Calculated properties

compound & symmetry & theory & ρ [g cm⁻³] & average distance from each atom to its closest neighbor [Å] & a-axis lattice constant [Å] & unit-cell edge length c [Å] & Zn-site bond distance averaged over the first neighbor shell [Å] \\
\hline
Zn$_{4}$Bi$_{2}$O & I4/mmm & r²SCAN & 8.364 & 2.277 & 4.581 & 13.16 & 2.188 \\